Computed values

Within DD-RSH-CAM, Zr on C's site in Si2CN4 (Aea2) (remark: this charge state isn't settled) is found to have a distance from the Zr atom to its nearest neighbour, N (charge 0) of 1.85 Å, a displacement of the Zr atom from the lattice site (charge 0) of 1.46 Å, a distance from the Zr atom to its nearest neighbour, N (charge -1) of 1.87 Å, a displacement of the Zr atom from the lattice site (charge -1) of 1.33 Å, a distance from the Zr atom to its nearest neighbour, N (charge -2) of 1.88 Å and a displacement of the Zr atom from the lattice site (charge -2) of 1.72 Å.